Simulation summary

## ZrV4Ru5 (space group P4/mmm), neutral H interstitial defect, pure-element reservoirs, 40-atom supercell
r²SCAN+rVV10 results
formation energy: -0.43 eV

## HfSe (space group I4_1md), Bi incorporated on the Hf sublattice, 1/18 substitution
DFT (PBEsol) results
remark: doubtful
net spin moment of the cell: 0.400 μB
largest spin moment on one atom: 0.035 μB